DFT results

C15 ScCo2, (100) face, terminated by half a layer of Co over Sc by r2SCAN => moment within spheres of topmost atoms (Co) 1.77 μB, moment within spheres of topmost atoms (Sc) 0.45 μB
GaAl4Sb5 (space group Imm2), interstitial Sb by HSE06 => transition level above valence band (+1/0) 0.79 eV, transition level below conduction band (+1/0) 0.81 eV, transition level above valence band (0/-1) 0.83 eV, transition level below conduction band (0/-1) 0.77 eV
spinel ZnFe2O4 (space group Fd-3m) by r2SCAN+U => net magnetic moment 0.00 μB per atom
PdS2O7 (space group P21/c), (001) face, terminated by O (out of SO3) over SO2 (out of SO3) and O, from the bulk band edges by HSE06 => ionization potential 9.01 eV
BaMg2Sb2 (space group P-3m1), (10-11) face, terminated by Mg over Sb, from the bulk band edges by r2SCAN+rVV10 => electron affinity 2.70 eV
La3WO7 (space group P21/m), (010) face, terminated by 2 O over LaW, from the bulk band edges by r2SCAN+U => electron affinity 2.56 eV
Ba3Cu2As4 (space group C2/m), (100) face, terminated by half a layer of Ba over As by r2SCAN+rVV10 => tensile surface stress averaged over directions 0.7 N/m
WSeS (space group P-6m2), S on W's site, site 1d at 1/3 2/3 0.5 by HSE06 => transition level above valence band (+1/0) 0.24 eV, transition level below conduction band (+1/0) 0.93 eV, transition level above valence band (0/-1) 1.09 eV, transition level below conduction band (0/-1) 0.09 eV